Calculations on a B atom (in BCl3HHfO2; bonded to 2 O, and to O of the surface) of the adsorbed product of the step B-O-H* + HfCl4 → B-O-HfCl3* + HCl (earlier: BCl3 binds at O-H and loses Cl as HCl, then H2O replaces the grafted group's Cl with OH, releasing HCl (twice)) on α-cristobalite SiO2(101) with 4.9 single silanols per nm² (coverage 0.61 per nm²) with r²SCAN ΔSCF on r²SCAN+rVV10 geometries (remark: not checked against measurements; the product may have lower forms) yield a B 1s CLS relative to B coordinated to 3 Cl in an isolated BCl3 molecule of -1.12 eV, an initial-state contribution to the boron 1s chemical shift from boron with 3 bonded chlorine neighbours in BCl3 vapour of -1.17 eV and a B 1s BE shift due to final-state effects, referenced to B with 3 bonded Cl neighbors in BCl3 vapor of 0.05 eV.

With HSE06 ΔSCF on r²SCAN geometries, we obtain for a zinc substitutional on boron in boron nitride (No. 216) (charge -1, atom: B with 4 N at 1.50 to 1.59 Å, 2.6 Å from the defect) (remark: such values missed their lab check, which had only other elements) a binding-energy shift of the B 1s photoemission peak from its position in the defect-free material of -0.75 eV.